DFT results

| compound | symmetry | system | method | E_vac − EF [eV] |
|---|---|---|---|---|
| Cu2Rh2Zn3(0001) surface | R-3m | t_film = 6.0 Å | DFT (LDA) | 4.72 |
| C2InSnTi4(11-20) surface | P-6m2 | t_film = 7.8 Å | SG4 | 3.45 |
| AsLaSbY(11-20) surface | R3m | t_film = 10.8 Å | DFT-PBEsol | 3.76 |
| Pd5Ni | R32 | (10-10) surface, 4.0 Å film | vdW-DF2 | 4.71 |
| CaPd2In7 | I4/mmm | (100) surface, 6.9 Å film | r2SCAN+SOC | 3.98 |
| Ge2Pt2Zn(10-10) surface | P-3m1 | t_film = 11.2 Å | hybrid DFT (HSE06) | 4.78 |
| Fe5NiPt4(110) surface | Pmmm | t_film = 6.5 Å | hybrid DFT (HSE06) | 4.80 |
| LaAg2Al2 | P4/nmm | (100) surface, 13.2 Å film | HSEsol | 3.83 |